Calculated properties

When Co4NiPt (Pmmm, #47) is calculated with DFT-r2SCAN, the resistivity times mean free path along worst axis is 9.17 ×10⁻¹⁶ Ω m² and the spin polarisation of current is 49 %.
When TiSnS3 (P21/m, #11) is calculated with r2SCAN+rVV10, the resistivity times mean free path along worst axis is 181 ×10⁻¹⁶ Ω m².
We ran DFT-r2SCAN on CrPd2Ag (P4/mmm, #123) and found that its resistivity times mean free path along worst axis is 13.1 ×10⁻¹⁶ Ω m².
We ran DFT-r2SCAN on La2PdCu3Ge4 (P-4m2, #115) and found that its resistivity times mean free path along worst axis is 24.5 ×10⁻¹⁶ Ω m².